Simulation summary

Task: estimate the DFT (PBEsol) result for the point defect Va_{Si}[0] (site 3 of 4) in Ge5 Si4 Sn1 (Cm, #8) (simulation box of 30 atoms).
Answer: average outward relaxation of the first-neighbor shell around the defect -0.302 angstrom and max. displacement of host atoms 0.552 angstrom

Task: estimate the DFT (PBE) result for Ge1 Si7 W4 (Pm, #6).
Answer: unit-cell edge length a 4.574 angstrom, b-axis length 4.590 angstrom, c 7.942 angstrom and β angle of the conventional unit cell 90.20 °

Task: estimate the optB88-vdW result for the (10-11) surface of GaAlO3 (R-3) (12.1 Å film).
Answer: CBM depth below vacuum 4.56 eV

Task: estimate the MACE-MPA-0 (machine-learned potential) result for Sn substituting for Sb (site 3 of 3) in In4Al2As3Sb3 (P3m1) (1 in 9).
Answer: substitutional energy 0.55 eV

Q: What does AM05 give for Ru3IrO8 (P2/m)?
A: The DOS within ~0.4 eV of EF is 0.566 states/eV per atom.

Task: estimate the DFT (PBE) result for berlinite (AlPO4).
Answer: calculated band gap 5.78 eV
Experimentally, AlPO4 (phase not stated) has an optical gap of 8.1 eV.

Q: What does PET-OMAD-S (machine-learned potential) give for the point defect Va_{Hg}[0] in Cd1 Hg1 S1 Te1 (P-4m2, #115) (pure-element reservoirs, 32-atom supercell)?
A: The defect formation enthalpy ΔHf is 1.54 eV.

Q: What does DFT (PBE) give for a 2D sheet of Nb2 O5?
A: The ionization potential (IP) is 9.31 eV.